First-principles data

tetragonal ordered Ba<sub>0.5</sub>Ca<sub>0.5</sub> (space group P4/nmm), (101) facet, film thickness 8.3 Å by PET-OMat-S (machine-learned potential) => γ<sub>surf</sub> 0.3 J/m²
trigonal SrInAlGe<sub>2</sub> (space group P3m1), (11-20) facet, film thickness 6.5 Å by DFT (LDA) (remark: doubtful: it includes the strain energy of another functional's geometry) => γ<sub>surf</sub> 0.8 J/m²
rhombohedral ordered In<sub>0.6</sub>Al<sub>0.4</sub>P<sub>0.2</sub>Sb<sub>0.8</sub> (space group R3m), (11-20) facet, film thickness 8.8 Å by HSE12s (remark: doubtful: it includes the strain energy of another functional's geometry) => γ<sub>surf</sub> 0.5 J/m²
rhombohedral Fe<sub>2</sub>CoNi (space group R3m), (11-20) facet, film thickness 6.2 Å by DFT (r2SCAN) (remark: doubtful: the cells may differ in a second way, such as a distortion that only some of them made, so their differences needn't come from the stated change) => γ<sub>surf</sub> 2.3 J/m²
Pt2GeSi (space group Pmc21), (100) surface, 9.1 Å film by hybrid DFT (HSE06) (remark: doubtful: it includes the strain energy of another functional's geometry) => γ<sub>surf</sub> 1.4 J/m²
monoclinic ordered Ti<sub>2</sub>In<sub>0.5</sub>Ga<sub>0.5</sub> (space group C2/m), (110) facet, film thickness 11.4 Å by DFT-PBEsol => γ<sub>surf</sub> 2.0 J/m²
tetragonal AuSn<sub>5</sub>P<sub>4</sub> (space group I4/mmm), (001) facet, film thickness 13.8 Å by hybrid DFT (HSE06) (remark: doubtful: it includes the strain energy of another functional's geometry) => γ<sub>surf</sub> 0.4 J/m²
HgCd2 (space group I4/mmm), (001) surface, 4.3 Å film by DFT (r2SCAN) => γ<sub>surf</sub> 0.6 J/m²
Sc3Rh (space group Pnma), (010) surface, 4.2 Å film by PET-OMAD-S (machine-learned potential) => γ<sub>surf</sub> 1.3 J/m²
tetragonal Fe<sub>4</sub>CoAl (space group P4/mmm), (110) facet, film thickness 7.9 Å by r²SCAN+rVV10 (remark: doubtful: it includes the strain energy of another functional's geometry) => γ<sub>surf</sub> 2.5 J/m²
hexagonal CaNbB<sub>4</sub> (space group P6/mmm), (11-20) facet, film thickness 7.7 Å by HSE12s (remark: doubtful: it includes the strain energy of another functional's geometry) => γ<sub>surf</sub> 2.7 J/m²
tetragonal SrScIn (space group P4/nmm), (100) facet, film thickness 9.8 Å by DFT (LDA) (remark: doubtful: it includes the strain energy of another functional's geometry) => γ<sub>surf</sub> 1.0 J/m²
TiSnS4 (space group Imma), (110) surface, 5.0 Å film by PET-OMat-S (machine-learned potential) => γ<sub>surf</sub> 0.2 J/m²
orthorhombic BaCaSn (space group Pnma), (001) facet, film thickness 9.6 Å by DFT (r2SCAN) => γ<sub>surf</sub> 0.6 J/m²
CaTaNO2(100) surface (space group I4/mcm), 5.4 Å thin film by DFT (r2SCAN) => γ<sub>surf</sub> 1.2 J/m²
orthorhombic barium zinc oxide (space group Pna2<sub>1</sub>), (100) facet, film thickness 12.6 Å by DFT-PBEsol => γ<sub>surf</sub> 0.5 J/m²
tetragonal rubidium aluminate (space group I-42d), (110) facet, film thickness 15.8 Å by DFT (LDA) (remark: doubtful: it includes the strain energy of another functional's geometry) => γ<sub>surf</sub> 1.3 J/m²
CsCl-type LuCd (space group Pm-3m), (110) facet, film thickness 10.2 Å by DFT-PBEsol => γ<sub>surf</sub> 1.2 J/m²
trigonal BaYZn<sub>2</sub>Ge<sub>2</sub> (space group P-3m1), (11-20) facet, film thickness 6.4 Å by DFT (r2SCAN) => γ<sub>surf</sub> 1.0 J/m²
tetragonal Ta<sub>3</sub>Nb<sub>2</sub>Au (space group P4/mmm), (101) facet, film thickness 12.6 Å by PET-OMAD-S (machine-learned potential) => γ<sub>surf</sub> 2.5 J/m²
monoclinic ordered Ga<sub>0.5</sub>Al<sub>1.5</sub>NP (space group Cm), (010) facet, film thickness 5.2 Å by DFT (r2SCAN) => γ<sub>surf</sub> 0.8 J/m²
hexagonal MgIn<sub>2</sub> (space group P-62m), (10-10) facet, film thickness 9.7 Å by SG4 (remark: doubtful: it includes the strain energy of another functional's geometry) => γ<sub>surf</sub> 0.7 J/m²
rhombohedral ordered Mg<sub>0.4</sub>Zn<sub>0.6</sub>S<sub>0.8</sub>Te<sub>0.2</sub> (space group R3m), (11-20) facet, film thickness 7.9 Å by DFT (r2SCAN) => γ<sub>surf</sub> 0.3 J/m²
orthorhombic LaYIrGa (space group Amm2), (010) facet, film thickness 4.2 Å by BEEF-vdW (remark: doubtful: it includes the strain energy of another functional's geometry) => γ<sub>surf</sub> 0.9 J/m²
monoclinic Ca<sub>2</sub>ScCu<sub>9</sub> (space group C2/m), (100) facet, film thickness 8.2 Å by DFT (r2SCAN) => γ<sub>surf</sub> 1.1 J/m²
In4P3Sb (space group R3m), (11-20) surface, 4.3 Å film by DFT-PBEsol => γ<sub>surf</sub> 0.5 J/m²
PdNiGeSi (space group Pmn21), (100) surface, 8.3 Å film by PET-OMat-S (machine-learned potential) => γ<sub>surf</sub> 1.2 J/m²
orthorhombic ordered In<sub>0.5</sub>Al<sub>0.5</sub>As<sub>0.5</sub>Sb<sub>0.5</sub> (space group Pmn2<sub>1</sub>), (110) facet, film thickness 7.5 Å by hybrid DFT (HSE06) => γ<sub>surf</sub> 0.5 J/m²
Ba3Au (space group R-3m), (11-20) surface, 13.8 Å film by DFT (r2SCAN) => γ<sub>surf</sub> 0.4 J/m²
monoclinic La<sub>3</sub>Cu<sub>2</sub>Zn<sub>7</sub> (space group C2/m), (100) facet, film thickness 8.8 Å by r²SCAN+SOC (remark: doubtful: it includes the strain energy of another functional's geometry) => γ<sub>surf</sub> 1.0 J/m²
monoclinic TiPd<sub>2</sub>Au<sub>4</sub> (space group C2/m), (100) facet, film thickness 9.0 Å by mBEEF (remark: doubtful: it includes the strain energy of another functional's geometry) => γ<sub>surf</sub> 1.3 J/m²
hexagonal BaZnSi (space group P6<sub>3</sub>/mmc), (11-20) facet, film thickness 6.4 Å by PET-OMat-S (machine-learned potential) => γ<sub>surf</sub> 0.7 J/m²